Simulation summary

Task: estimate the r²SCAN shifted to the HSE06 gap result for triclinic KNa₂FeH₆ (P1̄).
Answer: long-wavelength refractive index 1.71, ε_∞ 2.93, refractive index at 589 nm 1.74, optical anisotropy Δn in the long-wavelength limit 0.015, optical anisotropy Δn (589 nm) 0.016 and constringence 30

Q: What does r²SCAN+U give for monoclinic Y₂V₃O₉ (P2₁)?
A: The bulk modulus B is 162 GPa.

Task: estimate the r²SCAN+rVV10 result for tetragonal HgTlAt (P4/nmm).
Answer: in-plane (ab) electron effective mass 0.19 m₀ and effective electron mass in the c direction 0.14 m₀

Task: estimate the r²SCAN result for tetragonal Ba₂MgPt₃Ga₄ (P4̄m2).
Answer: electron occupation of the 4p subshell per gallium atom 2.4 and occupied Ga 4p band centre relative to E_F -2.74 eV

Q: What does r²SCAN give for rhombohedral RuRh₂Pd (R3̄m)?
A: The width of the photon-energy range with hyperbolic dispersion is 0.00 eV and the mean ε2 over 800–2500 nm (interband only, no Drude term) is 103.

Q: What does HSE06 give for PbMn2OsO8 (Cmmm)?
A: The size of the largest magnetic moment inside any manganese atomic sphere is 3.20 Bohr magnetons, the size of the largest magnetic moment inside any osmium atomic sphere is 0.35 Bohr magnetons and the size of the largest magnetic moment inside any oxygen atomic sphere is 0.10 Bohr magnetons.

Q: What does r²SCAN give for BaYAg2 (P4/mmm)?
A: The bare Drude plasma energy is 4.37 eV, the energy of the lowest plasmon mode is 9.57 eV, the total solar absorptance of an opaque surface is 43 %, the visible light transmission (VLT) through a 10 nm film is 42 %, the width of the photon-energy range with hyperbolic dispersion is 0.00 eV and the mean ε2 over 800–2500 nm (interband only, no Drude term) is 21.

Task: estimate the r²SCAN result for tetragonal Pd₂Pt₅Al (I4/mmm).
Answer: (ρλ)_max (worst transport axis) 26.1 ×10⁻¹⁶ Ω m²

Task: estimate the r²SCAN result for cubic Sc₆HfS₈ (Fm3̄m).
Answer: Sc 3d PDOS at E_F (states/eV/Sc atom) 0.80, Hf 5d PDOS at E_F (states/eV/Hf atom) 1.35 and S 3p PDOS at E_F (states/eV/S atom) 0.074

Q: What does r²SCAN shifted to the HSE06 gap with spin–orbit coupling give for rhombohedral KLiPb₂Br₆ (R3)?
A: The refractive index for 589 nm light polarised normal to the c axis is 2.24 and the c-axis refractive index at 589 nm is 2.22.

Task: estimate the r²SCAN result for tetragonal ZrNi₂B₂ (I4/mmm).
Answer: λ_dip (reflectance) 400 nm and reflectivity at the bottom of the spectral dip 40 %

Task: estimate the r²SCAN result for Ca6Pd5Pt (Cmmm).
Answer: N(E_F) with SOC 0.34 per eV per atom

Q: What does r²SCAN+U+rVV10 give for monoclinic NaFe₂I₈ (C2/m)?
A: The Fe 3d PDOS at E_F (states/eV/Fe atom) is 0.050 and the I 5p PDOS at E_F (states/eV/I atom) is 0.42.

Task: estimate the r²SCAN result for tetragonal Pd₉Cu₂Ag (P4/mmm).
Answer: (ρλ)_max (worst transport axis) 8.01 ×10⁻¹⁶ Ω m² and transport spin polarization 4 %

Task: estimate the r²SCAN result for rhombohedral Ti₃TaC₂N₂ (R3̄m).
Answer: electron occupation of the 2p subshell per nitrogen atom 4.2 and occupied N 2p band centre relative to E_F -5.28 eV

Q: What does r²SCAN+U+rVV10 give for tetragonal Cs₃MnBr₇ (P4/mbm)?
A: The avg. Bader vol. (Cs) is 39.0 Å^3, the avg. Bader vol. (Mn) is 9.7 Å^3 and the avg. Bader vol. (Br) is 38.3 Å^3.

Task: estimate the r²SCAN result for tetragonal Ti₅VIr₂ (P4̄m2).
Answer: electron occupation of the 3d subshell per titanium atom 2.9, occupied Ti 3d band centre relative to E_F -1.55 eV, electron occupation of the 3d subshell per vanadium atom 3.9, occupied V 3d band centre relative to E_F -1.45 eV, electron occupation of the 5d subshell per iridium atom 7.9 and occupied Ir 5d band centre relative to E_F -3.26 eV

Task: estimate the r²SCAN result for orthorhombic Y₄C₂F (Imma).
Answer: Y–C nearest-neighbor distance 2.46 Å and Y–F nearest-neighbor distance 2.60 Å

Task: estimate the r²SCAN result for tetragonal Sr₂AlO₃Cl (P4/nmm).
Answer: n-type DOS effective mass 0.65 m₀, CB effective density of states at 300 K 1.3e+19 cm⁻³, splitting between the lowest and second-lowest conduction bands 0.18 eV, hole effective mass m_h* 1.4 m₀, m*_DOS,h 3.0 m₀ and N_v at 300 K 1.3e+20 cm⁻³

Task: estimate the r²SCAN result for rhombohedral BaPd₂Pt (R3̄m).
Answer: electron occupation of the 5p subshell per barium atom 6.0, occupied Ba 5p band centre relative to E_F -13.18 eV, electron occupation of the 4d subshell per palladium atom 9.4, occupied Pd 4d band centre relative to E_F -2.55 eV, electron occupation of the 5d subshell per platinum atom 9.2 and occupied Pt 5d band centre relative to E_F -2.47 eV

Q: What does r²SCAN give for LaGdCu2O2S2 (P4mm)?
A: The electron occupation of the 3p subshell per sulfur atom is 4.9 and the mean energy of the filled sulfur 3p states measured from the valence band edge is -3.85 eV.

Q: What does r²SCAN+rVV10 give for orthorhombic FeAt₂ (Ibam)?
A: The absolute value of the spin moment μ_S at the Fe site (SOC included) is 3.36 Bohr magnetons.

Task: estimate the r²SCAN result for hexagonal Zr₂Fe₃Al (P6₃/mmc).
Answer: density of states at the Fermi level 0.57 per eV per atom

Q: What does r²SCAN give for rhombohedral SrSiF (R3̄m)?
A: The avg. Bader vol. (Sr) is 18.2 Å^3, the avg. Bader vol. (Si) is 27.8 Å^3 and the avg. Bader vol. (F) is 16.1 Å^3.